Simulation summary

r2SCAN+rVV10 predicts that the removal of one surface atom as GaBr3(g) on GaN(0001) (initially 0.75 ML OH + 0.25 ML H2O filling the Ga top sites) with 2.9 Br atoms per nm² in place of OH (1.05 nm^2 surface supercell) (remark: not checked against measurements; a rebuilt layer, which a real surface needn't reach; an upper bound; the polar slab has an unscreened field; the starting surface has a lower form) has a removal energy (at the easiest site found, with any ligands taken from the surface) of 5.64 eV. RPBE ΔSCF on r2SCAN+rVV10 geometries gives a C atom (bonded to 3 H and N; one of 4 alike) of intact adsorbed SiH2(NMe2)2 on CoSi2(111) (bare, Si-Co-Si termination) (θ = 0.91 nm⁻²) (remark: not checked against measurements; partly dissociated, with a bond stretched by over 18%) a core-level C 1s binding-energy shift (relative to C bonded to 3 H and N in gaseous SiH2(NMe2)2, after adding the adsorbate-free surface's work function) of -0.85 eV. rev-vdW-DF2//r2SCAN+rVV10 predicts that the ligand transfer F* + AlCl(CH3)2 → CH3* + AlFCl(CH3), which hands CH3 to a top Sc atom (originally bonded to 5 F) on ScF3(100) at its fivefold site (1.62 nm² cell) (remark: not checked against measurements; the product has a lower form) has a reaction energy (from the separated reactants to the separated products) of 1.27 eV and a desorption energy of the gaseous product of 2.57 eV. LDA gives Lu- and Nb-codoped o-ZrO2 (Pca2₁), Lu at 12.5% and Nb at 12.5% of the cation sublattice (0 GPa, Zr24Lu4Nb4O64 quasirandom supercell, single configuration, single domain, 1-axis on the long axis, 3-axis on the polarization vector as defined from cubic fluorite) (remark: not checked against measurements) an elastic constant C44 of 83 GPa, an elastic constant C55 of 89 GPa and an elastic constant C66 of 127 GPa. r2SCAN+rVV10 predicts that tetragonal (P42/nmc) Hf0.5Zr0.5O2 doped with Y on 6.25% of the cation sites, with compensating vacancies on 1.56% and uncompensated vacancies on 1.56% of the O sites (unstressed, disorder represented by a single Hf15Zr15Y2O62 quasirandom cell) (remark: not checked against measurements) has a Hill bulk modulus of 202 GPa and a Hill shear modulus of 60 GPa. r2SCAN-D4//ωB97X-D3(BJ) gives the gas-phase reaction MoOCl4 + SiH3OH → Mo(OSiH3)(OH)Cl4 (second reactant: a molecular model of a lone silanol, in its smallest model; surface modeled: silica) (remark: not checked against measurements) a reaction enthalpy at 298 K of 8.4 kJ/mol. optB88-vdW//r2SCAN+rVV10 predicts that the reaction O-H* + RuO4 → O-RuO3(OH)* on a-Al2O3 with an OH site density of 7.2 sites/nm² (simulation cell cross-section 1.11 nm²) (remark: r2SCAN+rVV10 missed its lab check on barriers; one patch of a glass that a learned potential made; other bonds change too; the slab has a lower form) has a transition-state energy (relative to the separated reactants) of 0.40 eV. rev-vdW-DF2 gives N_Se defect in a free-standing 1T-SnSe2 monolayer a most stable charge with Fermi level in mid gap of 1 e. r2SCAN gives an O atom (neighbours Zn at 1.96 Å (which has 4 O), Zn at 1.99 Å (5 O), Zn at 2.00 Å (4 O), In at 2.34 Å (6 O); 3.44 Å from the defect) at an O vacancy (charge +1; the missing O was bonded to 2 In and 2 Zn; nearest metals Zn at 1.8 Å, Zn at 2.3 Å, In at 2.4 Å, In at 2.6 Å and Zn at 2.8 Å) in amorphous oxide of In and Zn in the atomic ratio 1:3 (remark: not checked against measurements; a learned potential made the glass; it may ionize in a larger cell; this form is never the stable one in HSE06) an isotropic ¹⁷O hyperfine coupling of -43.6 MHz, a principal ¹⁷O hyperfine value (smallest in size) of -35.5 MHz, a principal ¹⁷O hyperfine value (middle in size) of -35.8 MHz and a principal ¹⁷O hyperfine value (largest in size) of -59.5 MHz. r2SCAN+rVV10 gives Sb3/Ta(110) (most favorable lying-down configuration) a shortest Sb-Sb distance within the cluster of 3.10 Å, a shortest distance to a surface Ta atom of 2.76 Å, a net Bader charge on the cluster of -1.54 e, a net Hirshfeld spin moment on the cluster of 0.0 μB and an adhesion energy against the free cluster frozen in this shape (positive if bound) of 10.99 eV. HSE06 on r2SCAN+rVV10 geometries predicts that monoclinic P21/c HfO2 with 6.25% cation-site Er doping and 1.56% of O sites vacant for charge compensation (polar-phase (111) in-plane lattice, ε_∥ = 0%, this phase in its lowest-energy epitaxial orientation, single quasirandom Hf30Er2O63 supercell) (remark: not checked against measurements; the monoclinic phase is strongly distorted; 4f levels left out) has a calculated band gap (counting any defect levels) of 5.51 eV. r2SCAN+rVV10 gives SiMe3(OEt) adsorbed on Ru(0001), with a quarter layer of O in hcp hollows (2×2) (0.99 intact molecules per nm²) a shortest bond from adsorbate H to surface Ru of 2.08 Å, a largest change in C-H bond length on adsorption of 0.027 Å and a largest change in Si-C bond length on adsorption of 0.010 Å. ωB97X-D3(BJ) gives the transition state of the gas-phase silylation TiF4 + SiH4 → Ti(SiH3)F3 + HF (singlet path) a Ti-F distance (breaking bond) of 2.05 Å, a Ti-F Mayer bond order (breaking bond) of 0.43, a H-Si distance (breaking bond) of 1.90 Å, a H-Si Mayer bond order (breaking bond) of 0.25, a Ti-Si distance (forming bond) of 2.72 Å and a Ti-Si Mayer bond order (forming bond) of 0.72. CCSD(T)//ωB97X-D3(BJ) gives the gas-phase dissociative ionization e⁻ + In(allyl) → In⁺ + allyl + 2 e⁻ (remark: not checked against measurements; a structure keeps a stray imaginary mode) a thermochemical threshold energy at 0 K of 7.67 eV. B2GP-PLYP-D3(BJ)//ωB97X-D3(BJ) predicts that the gas-phase bond fission of CH2FCH2 yielding C2H4 + F (parent molecule: 2-fluoroethyl radical) (remark: not checked against measurements) has a bond dissociation energy at 0 K of 1.98 eV. r2SCAN predicts that Al migration by the interstitial mechanism in Ti2N (space group P42/mnm) has a magnetic moment of Al (at the transition state) of 0.0 μB, a relaxation volume (at the transition state) of 13.0 Å³, a shortest Al-Ti distance (at the transition state) of 2.25 Å and a shortest Al-N distance (at the transition state) of 2.47 Å. scalar-relativistic r2SCAN gives an isolated system of one neutral fluorine atom and one neutral cadmium atom (lowest of the calculated electronic states) a highest occupied orbital energy (0.5 Å apart) of -3.64 eV, a highest occupied orbital energy (0.6 Å apart) of -3.27 eV, a highest occupied orbital energy (0.7 Å apart) of -2.59 eV, a highest occupied orbital energy (0.8 Å apart) of -2.44 eV, a highest occupied orbital energy (0.9 Å apart) of -2.34 eV and a highest occupied orbital energy (1 Å apart) of -2.24 eV. transition-state theory on r2SCAN+rVV10 gives the reaction C5H7O2* + H* → Hacac at a full inhibitor layer of acetylacetone (enol) (bound by Hacac + OH* → C5H7O2* + H2O; 2.0 per nm²) on amorphous TiO2 with 4.1 OH per nm² (1.46 nm² cell) (remark: this method missed its lab check on layers' densities and losses; a higher saddle may lie on the way; one patch of a glass that a learned potential made) a Arrhenius activation energy of the forward reaction (250 °C) of 0.36 eV, a log10 of the prefactor of the forward reaction in s⁻¹ (250 °C) of 12.9, a log10 of the rate constant of the forward reaction in s⁻¹ (250 °C) of 9.5 and a log10 of the reverse rate constant in s⁻¹ (250 °C) of 12.3. r2SCAN ΔSCF on r2SCAN+rVV10 geometries predicts that a surface Mo atom (bonded to H, O and 10 Mo, and to C of the adsorbate; 1.0 Å below the adsorbate-free surface's top heavy atom) beside intact adsorbed AlEt3 on O(2×1)/Mo(110) with threefold-hollow adsorption at θ_O = 0.5 (θ = 0.89 nm⁻²) (remark: its lab check passed, but had no case like this; at best metastable, as a reacted form is lower) has a core-level Mo 3d5/2 binding energy (from the Fermi level, calibrated to one measured line) of 228.14 eV, a core-level Mo 3d5/2 binding-energy shift (relative to the substrate's own line) of 0.24 eV, an initial-state part of the Mo 3d5/2 shift (relative to the substrate's own line) of 0.41 eV and a final-state (screening) part of the Mo 3d5/2 shift (relative to the substrate's own line) of -0.17 eV. scalar-relativistic LDA predicts that an isolated pair of neutral Li and Sc atoms (lowest electronic state found, classical scattering by the repulsive part of the potential, by centre-of-mass energy) (remark: not checked against measurements) has a momentum-transfer cross section (at 100 eV) of 1.62 Å², a momentum-transfer cross section (at 300 eV) of 0.751 Å², a momentum-transfer cross section (at 1000 eV) of 0.291 Å² and a momentum-transfer cross section (at 3000 eV) of 0.0996 Å². B3LYP-D4/C-PCM predicts that the aqueous cleavage of the Si-O bond of Si(OSiH3)2F-OSiH3 (a cluster model of SiO2) by HF with HCl (3 further explicit waters, etchant at 1 mol/L, its parts already together, associative path) (remark: this method missed its lab check) has a Gibbs energy rise at 25 °C (between the two points that set ωB97M-V's barrier) of 69.0 kJ/mol. HSE06 gives amorphous indium zinc oxide (In:Zn = 1:1 in atomic ratio) with interstitial oxygen (site with a peroxide configuration at q = 0, O–Zn = 2.02 Å and O–In = 2.24 Å on one O, O–In = 2.19 and 2.32 Å on the other) (remark: a learned potential made the glass; not checked against measurements, and a related check on crystals missed; one site in one model; includes a lasting rearrangement of the glass) a transition level above valence band (0/-2) of 1.51 eV. optB88-vdW//rev-vdW-DF2 predicts that the reaction SiClOH* → OH* + SiCl* on Mo/Si-terminated tetragonal MoSi2(110) (remark: not checked against measurements) has a reaction energy (each species adsorbed separately) of 0.20 eV. r2SCAN-D4//ωB97X-D3(BJ) predicts that the reactant complex of the gas-phase silylation Cu(Me-amd) + SiH4 → Cu(SiH3) + HMe-amd (singlet; HMe-amd: N,N'-dimethylacetamidine, Me-amd: N,N'-dimethylacetamidinate) (remark: not checked against measurements) has an enthalpy at 298 K relative to the separated reactants of -130.7 kJ/mol. r2SCAN gives regular network Ga-O bond near the interface of a-In3GaZn2O8 with an a-Al2O3 overlayer (0.4 Å into the amorphous Al2O3 from interface 1, total charge 0, reaction: Ga-O + H2 → Ga-H + H-O) (remark: one path at one site in one model; not checked against measurements) a forward barrier of 1.43 eV, a reverse barrier of 0.18 eV and a reaction energy (final less initial state) of 1.25 eV. r2SCAN predicts that elemental silicon (Si) (space group Fd-3m, #227) (tensile axis ∥ [221], all other σ_ij = 0) has a shortest Si-Si distance (among the unstrained crystal's neighbours, at the highest stress) of 2.35 Å and a longest Si-Si distance (among the unstrained crystal's neighbours, at the highest stress) of 2.74 Å. HISS predicts that oxygen vacancy in amorphous In–Zn–O (In:Zn = 5:1) (E_F at CBM, ½O2 as reference state, 174-atom structure no. 5) (remark: a learned potential made the glass; not checked against measurements) has a formation energy at the most stable site (charge 0) of 2.67 eV. PBE0-D3(BJ)//ωB97X-D3(BJ) predicts that the gas-phase ion-pair dissociation e⁻ + NbOF2 → NbOF⁺ + F⁻ + e⁻ (remark: not checked against measurements) has a thermochemical threshold energy at 0 K of 11.04 eV. a collision-limit estimate on CCSD(T)//PBE0-D3(BJ) predicts that the gas-phase reaction Mo(C6H6)2 → Mo(C6H6) + C6H6 (remark: not checked against measurements) has a log10 of an upper bound on the high-pressure rate constant in s⁻¹ (200 °C) of -21.0, a log10 of an upper bound on the high-pressure rate constant in s⁻¹ (300 °C) of -14.0 and a log10 of an upper bound on the high-pressure rate constant in s⁻¹ (400 °C) of -9.1. HSE06 ΔSCF on r2SCAN geometries predicts that Sn_{Y} in cubic yttrium sesquioxide (charge -1, on the Y site with 6 O at 2.28 Å, atom: Sn with 6 O at 2.37 to 2.55 Å, part of the defect) (remark: such values missed their lab check, which had only other elements) has a core-level Sn 3d binding-energy shift (relative to Sn on Y's site at charge +1) of -1.43 eV. DLPNO-CCSD(T)/CBS//B3LYP-D4 plus ωB97M-V/SMD solvation gives aqueous-phase Si–H scission of SiHF2-H by the OH⁻ ion (associative attack at 1 molar etchant, with 3 more water molecules included explicitly) (remark: this method missed its lab check; another path, with a much lower barrier, may be taken instead) a Gibbs energy barrier at 25 °C (largest rise from the reactants or any minimum reached first) of 84.6 kJ/mol and a log10 of the Eyring rate per bond in s⁻¹ (25 °C, 1 mol/L of etchant) of -2.0. PBE0-D3(BJ) on r2SCAN+rVV10 geometries predicts that the reaction Si-C + H2 → Si-H + H-C of one molecule with one Si-C bond in a-SiC:H with 42 at.% H (modeled as Si40C44H60) (at one 1.94 Å bond picked for a low transition state, with the attacked Si bonded to 3 C and 1 Si, and the leaving C to 1 H and 3 Si at angles of 105°, 111° and 112° to the bond) (remark: not checked against measurements; the glass is a bond-switching model) has an energy of the molecule beside the bond before it reacts (relative to the free gas and the empty glass) of 0.59 eV.